Simulation summary

crystal & space group & system & method & remark & result \\
\hline
TiFe4Au & F-43m & - & r2SCAN meta-GGA & doubtful & calculated density 9.652 g/cc; nearest-neighbor distance averaged over all atoms 2.546 Å; cell length a 6.856 Å; ⟨d⟩ from the Ti site to its 16 NNs 2.872 Å \\
SrCu$_2$SiS$_3$Se & P1, #1 & - & DFT-LDA & - & m$_h$* (harmonic average over directions) 1.205 mₑ \\
MgBi$_4$O$_8$ & P$\bar{1}$, #2 & (001) biaxial strain, ε = -1% & HSE06 hybrid DFT & - & calculated E$_g$^dir 2.159 eV; strain energy 1.688 meV/atom; average of the two in-plane principal stresses (tension taken as positive) -1.782 GPa \\
Ba$_2$CuAu & R3m, #160 & - & r2SCAN meta-GGA & - & calculated density 5.794 g/cc; nearest-neighbor distance averaged over all atoms 3.014 Å; cell length a 4.608 Å; unit-cell edge length c 25.02 Å; ⟨d⟩ from the Au site to its 3 NNs 2.660 Å \\
Ru$_2$PtAl$_3$ & Cmmm, #65 & under 3 GPa & SCAN & - & V/N 13 A^3/atom \\
KAg$_3$TiSe$_4$ & P$\bar{4}$3m, #215 & - & PET-OMat-S (machine-learned potential) & - & Hill-averaged shear modulus G$_H$ 4.87 GPa; polycrystalline Young's modulus (Hill) 13.85 GPa; elastic stiffness coefficient c$_{11}$ 43.35 GPa; elastic stiffness coefficient c$_{12}$ 22.34 GPa; elastic stiffness coefficient c$_{44}$ 2.75 GPa; Poisson's ratio (Hill) 0.421 \\
KLi$_2$Sb & Pmmn, #59 & - & r2SCAN meta-GGA & - & conduction-band effective mass 0.31 mₑ \\
Cd$_4$Zn$_2$S$_3$Se$_3$ & P3m1, #156 & - & r2SCAN meta-GGA & without LO-TO splitting & ω$_{max}$(Γ) 321 cm⁻¹ \\
δ-Pd$_2$Al$_3$ & - & under 4.5 GPa & r2SCAN meta-GGA & - & V/N 15 A^3/atom \\
Mo3Ni2 & C2/m & - & DFT (PBEsol) & - & ⟨d⟩ from the Mo site to its 14 NNs 2.790 Å \\
LaLuZrGa$_2$ & I$\bar{4}$m2, #119 & - & HSE06 hybrid DFT & - & lowest q = 0 optical phonon frequency ν$_{opt}$ (minus sign if imaginary) 86.32 cm⁻¹ \\
NiAs-type TiS & - & - & PBEsol+DMFT & - & max. long-lived d moment (PM state) 0.203 μB; maximum instantaneous local moment of a d shell 1.621 μB; quasiparticle mass enhancement 1.284 \\
AgCuMnSiTe$_4$ & I$\bar{4}$, #82 & - & PBEsol+SOC & - & net spin moment 0.6 μB per atom \\
B$_2$NP & Pmn2$_1$, #31 & -1.5% uniaxial deformation along [010] & r2SCAN meta-GGA & - & cell length a 2.889 Å; length of lattice vector b 4.988 Å; unit-cell edge length c 4.750 Å; calculated density 3.231 g/cc; nearest-neighbor distance averaged over all atoms 1.673 Å; minimum first-shell coordination distance d$_{min}$ of N 1.569 Å \\
kesterite Cu$_2$ZnSnSe$_4$ & I$\bar{4}$, #82 & +1.5% shear deformation between [110] and [001] & DFT (PBEsol) & - & strain energy 0.555 meV/atom; shear stress 0.531 GPa \\
BaPdSn$_2$ & R$\bar{3}$m, #166 & - & DFT (PBEsol) & - & V/N 28 A^3/atom \\
Ga3PAsSb & Imm2 & - & PET-OMAD-S (machine-learned potential) & doubtful & average lattice thermal conductivity at 300 K 17.64 W/m·K; κ$_l$,avg (300 K, no isotope scattering) 17.96 W/m·K \\
ScIrGa2 & Cmcm & +3% uniaxial strain along [010] & DFT (PBEsol) & - & DOS near E$_F$ (about ±0.2 eV) 0.614 states/eV per atom; strain energy 5.882 meV/atom; uniaxial stress σ (positive in tension) 3.793 GPa \\
Ga$_3$AlO$_6$ & R$\bar{3}$, #148 & - & WC & doubtful: it includes the strain energy of another functional's geometry & E$_f$ -2.2 eV atom⁻¹ \\
SrZrN$_2$ & R$\bar{3}$m, #166 & - & vdW-DF2 & - & calculated E$_g$ 0.4 eV \\
CuSn4 & Ccce & +2% uniaxial strain along [010], other dimensions held & PET-MAD-S 1.6 (machine-learned potential) & doubtful; without LO-TO splitting & ω$_{max}$(Γ) 154 cm⁻¹ \\
KLiO$_2$ & P6$_3$/mmc, #194 & - & r2SCAN meta-GGA & - & E$_f$ -1.3 eV atom⁻¹ \\
SnSi$_2$ & I4$_1$/amd, #141 & - & HSE06 hybrid DFT & - & calculated E$_g$^dir 0.616 eV \\
MnFe2Al3 & P4/mmm & at 8 GPa & r2SCAN meta-GGA & - & calculated E$_g$ 0.0 eV \\